Simulation summary

We ran r2SCAN molecular dynamics on one impact of a neutral 25 eV F atom on fluorinated m-HfO2(-111) slab with F coverage of 18.3 nm⁻² (incident along the normal, aimed at a point 0.1 Å from the highest Hf atom, on a line that passes 0.54 Å from F 1.8 Å above the top and 0.10 Å from Hf at the top, slab at 0 K) (remark: one trajectory, not a mean) and found that its max. F depth relative to the highest host atom (positive below, negative above) is -1.07 Å, its distance of closest approach between the projectile and any F atom is 1.11 Å, its distance of closest approach between the projectile and any Hf atom is 1.75 Å, its distance of closest approach between the projectile and any O atom is 1.68 Å, its maximum recoil energy Er,max of O slab atoms is 4.45 eV and its maximum recoil energy Er,max of Hf slab atoms is 1.02 eV.